Computed values

formula, system, theory, remark, result
the gas-phase reaction MoCl2(OH)3 → MoCl2(OH)2 + OH, -, a collision-limit estimate on r²SCAN-D4//PBE0-D3(BJ), not checked against measurements, log10 of an upper bound on the high-pressure rate constant in s⁻¹ (200 °C) -15.7; log10 of an upper bound on the high-pressure rate constant in s⁻¹ (300 °C) -9.8; log10 of an upper bound on the high-pressure rate constant in s⁻¹ (400 °C) -5.7
"SiI2CH3(a) → SiICH3(a) + I(a) on the Si-terminated (111) face of TiSi2, Strukturbericht C54", -, r²SCAN+rVV10//rev-vdW-DF2, the same calculation in rev-vdW-DF2 missed its lab check, activation barrier from the adsorbed reactant 0.09 eV
gas-phase reaction ZnMe(GeH3) → ZnMe + GeH3, -, a collision-limit estimate on CCSD(T)//PBE0-D3(BJ), not checked against measurements, log10 of an upper bound on the high-pressure rate constant in s⁻¹ (200 °C) -14.9; log10 of an upper bound on the high-pressure rate constant in s⁻¹ (300 °C) -9.2; log10 of an upper bound on the high-pressure rate constant in s⁻¹ (400 °C) -5.3
β-gallium sesquioxide, "Ni_Ga, octahedral Ga site, charge -1, 2 unpaired electrons, no free-carrier scattering, 1e20 defects/cm³", PBEsol (partly with r²SCAN force constants) + T-matrix and Boltzmann transport, the same calculation in r2SCAN missed its lab check on dopants that give free carriers; the defect's scattering is probably a little low; leaves out scattering by the defect's spin or reorientation; the longest shear waves are probably too slow, mean phonon-defect scattering rate from the force-constant change alone (1 THz) 0.063 ns⁻¹
F⁻ attack on an Al(OH)2(H2O)-NHAl(OH)2(H2O) cluster representing AlN with Al–N bond rupture in aqueous medium, "with 3 extra explicit water molecules and 1 M etchant, route where the new group first attaches to the metal", DLPNO-CCSD(T)/CBS//B3LYP-D4 plus ωB97M-V/SMD solvation, "this method missed its lab check; the metal has fewer neighbors than in many solids, so may react far more easily than its film; the metal may hold too few waters; ωB97M-V's barriers on metals are below measured ones; forms with a further bridge, which can be much lower, were left out", "Gibbs energy barrier at 25 °C (largest rise from the reactants or any minimum reached first) 55.0 kJ/mol; log10 of the Eyring rate per bond in s⁻¹ (25 °C, 1 mol/L of etchant) 3.1"
hydroxylated monoclinic ZrO2 (-111) surface with a bridging OH density of 4.5 nm⁻², "reaction O-H* + MoO2Cl2 → O-MoO2Cl* + HCl, surface cell area 1.33 nm², p = 10 Pa", transition-state theory on ωB97M-V//r²SCAN+rVV10, r2SCAN+rVV10 missed its lab check on sticking probabilities; a higher saddle may lie on the way; includes a rearrangement of the surface; the saddle covers only part of the step, Arrhenius activation energy of the reaction from the adsorbed state (250 °C) 0.54 eV; log10 of the rate constant of the reaction from the adsorbed state in s⁻¹ (250 °C) 7.1
gas-phase C2H4⁺ formation via e⁻ + GaF3(C2H4) → GaF3 + C2H4⁺ + 2e⁻, -, B2GP-PLYP-D3(BJ)//ωB97X-D3(BJ), not checked against measurements, thermochemical threshold energy at 0 K 10.99 eV
the reaction CF3C(O)2CHC(CF3)O* → CHC(CF3)O* + CF3C(O)O* on Rh(211), -, RPBE//rev-vdW-DF2, the top lies below the separated reactants or products, activation barrier from the adsorbed reactant -0.10 eV
rutile TiO2 with 2 Al for Ti and 1 O vacancy in 8 formula units, "lowest arrangement found, (100) film clamped to the lattice of RuO2, space group P1, the ideal rutile cell's axes", PBEsol on r²SCAN+rVV10 geometries, this method missed its lab check; functionals give different space groups, optical permittivity along a 5.68; optical permittivity along b 5.70; optical permittivity along c 6.35
"lanthanum–aluminum co-doped tetragonal Hf0.5Zr0.5O2 (P42/nmc), on 3.12% and 3.12% of cation sites respectively, with 1.56% of O sites vacant as compensation", "relaxed lattice parameters and positions (zero stress), one Hf15Zr15LaAlO63 SQS, no configurational averaging", r²SCAN+rVV10, "the tetragonal cell is distorted, and is tetragonal only on average", volume per cation site 33.31 Å³
HfCp2Cl2 adsorbed on bare monoclinic WO3(001), "coverage 0.92 per nm², reacted: split into HfC10H10Cl (on O and W) and Cl (on W), 1 Hf-Cl bond opened", RPBE-D3//r²SCAN+rVV10, not checked against measurements; other products may be lower, reactive adsorption energy from the gas (negative if exothermic) -0.95 eV
the gas-phase reaction MoCp2 + Si(NH2)4 → MoH(NHSi(NH2)3)Cp2, second reactant: a molecular model of an amino group; surface modeled: silicon nitride, ωB97X-D3(BJ), -, reaction entropy at 298 K and 1 bar -192.4 J/(mol K); zero-point contribution to the reaction enthalpy 6.2 kJ/mol